Computed values

Hf substituting for Ti (site 1 of 2) in Ti2TaNbC4 (space group P4mm) (1 in 8) was studied in optB88-vdW (remark: doubtful: it includes the strain energy of another functional's geometry), where its ΔE_sub equals 0.02 eV.

Within vdW-DF3-opt2, tetragonal ordered Hf₁.₅Zr₀.₅Pd (space group P4mm, No. 99) is found to have a near-Fermi-level density of states (DOS, window half-width ≈ 0.4 eV) of 0.670 states/eV per atom.

Within DFT (r2SCAN), neutral germanium on the calcium site in cubic Ca₃Ru₄Ge₄ (space group I4̄3m, No. 217) (pure-element reservoirs, 44-atom supercell) is found to have a formation enthalpy of 2.70 eV.

Within DFT-PBEsol, a neutral C vacancy (next to 1 C) in YC2 (space group C2/m) (24-atom cell, Y-rich) is found to have a formation enthalpy of 0.41 eV.

Within optPBE-vdW, the (112̄0) facet of rhombohedral Rh₂Co₃ (space group R3̄m, No. 166) (film thickness 10.3 Å) is found to have a net spin moment of 1.29 Bohr magnetons per atom.

Within WC, the (100) surface of V5Al3 (space group I-4m2) (9.2 Å film) (remark: doubtful: it includes the strain energy of another functional's geometry) is found to have a surface formation energy of 2.50 J m-2.

The (112̄0) facet of hexagonal SrZn₂ (space group P6/mmm, No. 191) (film thickness 11.1 Å) was studied in r2SCAN+SOC, where its near-Fermi-level density of states (DOS, window half-width ≈ 0.2 eV) equals 0.692 states/eV per atom.

Substitutional iron on the palladium site in trigonal PdTe₂ (space group P3̄m1, No. 164) (site fraction 1/9) was studied in rMS-RPBEl, where its near-Fermi-level density of states (DOS, window half-width ≈ 0.4 eV) equals 0.454 states/eV per atom.

The (001) surface of TaCu (space group P4/nmm) (15.1 Å film) was studied in HSE03 (remark: doubtful: it includes the strain energy of another functional's geometry), where its surface formation energy equals 3.48 J m-2.

Within DFT (r2SCAN), substitutional aluminum on the silicon site in orthorhombic IrPtSi₄ (space group Fddd, No. 70) (site fraction 1/16) is found to have a ΔE_sub of -0.79 eV.

Substitutional nickel on the iron site (3-fold site) in tetragonal Fe₅B₂Si (space group I4/mcm, No. 140) (site fraction 1/20) was studied in hybrid DFT (HSE06), where its near-Fermi-level density of states (DOS, window half-width ≈ 0.4 eV) equals 0.288 states/eV per atom, its degree of spin polarisation around E_F equals -33.85 %, its total spin moment per cell equals 47.98 Bohr magnetons and its largest local spin magnetic moment μ_spin equals 2.877 Bohr magnetons.

orthorhombic YLuInSc₃Pd₆ (space group Imm2, No. 44) was studied in optB88-vdW (remark: doubtful: it includes the strain energy of another functional's geometry), where its ΔE_f equals -0.90 eV atom⁻¹.